cubic In$_{2}$O$_{3}$, Mo incorporated on the In sublattice neighboring Al incorporated on the In sublattice, charge +2, spin 1/2, on the In site with 6 O at a mean 2.18 Å and the In site with 6 O at a mean 2.19 Å, about C1 symmetry, nucleus: Mo with 6 O at 1.81 to 2.24 Å, part of the defect and with the most spin by HSE06 (remark: not checked against measurements) → ⁹⁵Mo nuclear quadrupole coupling constant -2.10 MHz, asymmetry parameter of the electric-field-gradient (EFG) tensor 0.65